Simulation summary

formula; symmetry; system; expt.; theory; result
Bi2S3; -; sheet, two layers, parallel, S over Bi; -; PBE+D3(BJ); "lattice constant a 4.003 Å; avg. NN distance r_NN 2.775 Å; separation of the outermost nuclei along the surface normal 15.97 Å; interlayer separation d (center to center) 9.352 Å"
Cl1 Cr1 P1; -; sheet, 2L, θ = 180°, P atop P; -; rev-vdW-DF2; "lattice constant a 3.467 Å; avg. NN distance r_NN 2.353 Å; separation of the outermost nuclei along the surface normal 8.345 Å; interlayer separation d (center to center) 5.737 Å"
Ga1 Se1; -; sheet, parallel bilayer, Se-on-Se stacking; -; r²SCAN+D3(BJ); "lattice constant a 3.749 Å; avg. NN distance r_NN 2.445 Å; separation of the outermost nuclei along the surface normal 13.46 Å; interlayer separation d (center to center) 8.701 Å"
B1 N1; -; sheet, 2L, θ = 180°, N atop B; -; rev-vdW-DF2; "lattice constant a 2.510 Å; avg. NN distance r_NN 1.449 Å; separation of the outermost nuclei along the surface normal 3.296 Å; interlayer separation d (center to center) 3.295 Å"
Bi1 In2 Sb1; #160; -; -; PBEsol; "lattice constant a 4.679 Å; cell length c 22.94 Å; ρ_calc 6.419 g cm⁻³; avg. NN distance r_NN 2.847 Å; average distance from In to its 4 nearest neighbors 2.866 Å"
Se1 Te1 Zr1; -; sheet, 2L, θ = 180°, Se atop Te; -; PBE+D3(BJ); "lattice constant a 3.819 Å; avg. NN distance r_NN 2.752 Å; separation of the outermost nuclei along the surface normal 10.41 Å; interlayer separation d (center to center) 6.992 Å"
PbBr2; P42/mnm; -; PbBr2 (Pnma): density = 6.66 g/cm³ (given as specific gravity); PBE; "lattice constant a 7.180 Å; cell length c 4.621 Å; ρ_calc 5.116 g cm⁻³; avg. NN distance r_NN 3.064 Å; average distance from Br to its 3 nearest neighbors 3.064 Å"
Hf1 S2 Se2 Zr1; #6; -; -; PBE+D3(BJ); "lattice constant a 5.943 Å; b 3.672 Å; cell length c 6.354 Å; ρ_calc 5.890 g cm⁻³; avg. NN distance r_NN 2.582 Å; β (conventional cell) 90.67 deg"